We ran HSE06 with spin-orbit coupling where it matters, over all directions on rhombohedral ZnInAsTe [R3m] (carriers: electrons) and found that its mean electron mass is 0.06 electron masses.
When orthorhombic CaB₂C₆ [Fmm2] is calculated with r²SCAN, without spin-orbit coupling, over all directions, the mean electron mass is 0.33 electron masses.
We ran r²SCAN, without spin-orbit coupling, over all directions on hexagonal Li₂O₂ and found that its mean electron mass is 0.94 electron masses.
We ran HSE06 with spin-orbit coupling where it matters, over all directions on orthorhombic SrO₃ [Aea2] and found that its mean electron mass is 1.17 electron masses.